According to PBEsol, Sr$_3$Si$_2$P$_4$ [C2/c, no. 15] has a theoretical smallest direct gap of 0.970 eV.
At the LDA level, PtCo$_2$Si$_6$ [P$\bar{3}$m1, no. 164] shows a density of 6.631 g/cm³, a mean distance to the nearest neighbour of 2.281 Å, a lattice constant a of 3.780 Å, a lattice constant c of 9.743 Å and a mean distance from the Pt site to its 8 nearest neighbours of 2.481 Å.